With PET-OMat-S+D3(BJ) (machine-learned potential), we obtain for trigonal ordered Ga₂.₅Al₀.₅NP₂ [P3m1] ((11-20)-plane biaxial strain: -1.6%) an energy relative to the unstrained cell of 5.772 meV/atom and a mean in-plane stress, positive in tension of -3.425 GPa.

With PET-OMAD-S (machine-learned potential), we obtain for triclinic ordered Ag₂ZnSiSe₁.₅S₂.₅ [P1] (uniaxial [100] strain of +4.5%, laterally clamped) an energy relative to the unstrained cell of 14.70 meV/atom and a uniaxial stress, positive in tension of 4.729 GPa.

With LDA, we obtain for enargite-type Cu₃PS₄ ((010)-plane biaxial strain: -1.5%) an energy relative to the unstrained cell of 3.833 meV/atom and a mean in-plane stress, positive in tension of -2.511 GPa.

Calculations on layered perovskite Rb₂MgF₄ (+2% axial strain in the [100] direction) with MACE-MPA-0 (machine-learned potential) yield an energy relative to the unstrained cell of 1.217 meV/atom and a uniaxial stress, positive in tension of 1.114 GPa.

With PBEsol, we obtain for tetragonal BaAu₂O₄ [I4₁/a] (+2.4% axial strain in the [001] direction) an energy relative to the unstrained cell of 4.203 meV/atom and a uniaxial stress, positive in tension of 3.826 GPa.

Calculations on γ′-GaSe [R-3m] ((0001)-plane biaxial strain: -1.5%) with rev-vdW-DF2 yield an energy relative to the unstrained cell of 4.332 meV/atom and a mean in-plane stress, positive in tension of -1.675 GPa.

Calculations on MoP [P-6m2] (+2% biaxial strain in the (11-20) plane) with PET-OMat-S (machine-learned potential) yield an energy relative to the unstrained cell of 17.45 meV/atom and a mean in-plane stress, positive in tension of 9.287 GPa.

Calculations on tetragonal ordered Ga₀.₂₅Al₀.₇₅N [P-4m2] (+2% biaxial strain in (100), no Poisson relaxation) with r2SCAN yield an energy relative to the unstrained cell of 12.92 meV/atom and a mean in-plane stress, positive in tension of 9.597 GPa.